DFT results

Compound	Symmetry	Functional	Calculated largest E_g near the Fermi energy [eV]	Calculated energy gap between occupied and unoccupied states [eV]
orthorhombic In3Al3P2As4	C222	PBEsol	1.062	1.062